Simulation summary

amorphous SiO2 with 4.1 OH per nm², MoO2Cl2 adsorbed on a full inhibitor layer of (dimethylamino)trimethylsilane (bound by SiMe3(NMe2) + H* → SiC3H9* + C2H7N; 2.8 per nm²), less one molecule per cell,, 1.45 nm² cell | r2SCAN+rVV10 (remark: one patch of a glass that a learned potential made; the slab has a lower form) | shortest distance from the molecule's Mo to the surface's O 2.41 Å | height of the precursor's Mo above the undisturbed layer's top heavy atom 0.1 Å | net Bader charge of the adsorbed molecule -0.07 e